O2SrZn (space group Pnma) was studied in DFT (r2SCAN), where its static dielectric constant equals 13.1.
NiZn8 (space group I4/mmm) (in the unit cell of NiAg8) was studied in DFT (r2SCAN) (remark: without LO-TO splitting), where its highest zone-center phonon frequency equals 132 cm-1.
PtRh (space group P4/nmm) was studied in DFT-PBEsol, where its elastic Debye temperature equals 364.3 K.
Within DFT-PBEsol, KCa2InCl6 (space group R3) is found to have a volume of 28.9 Å³/atom.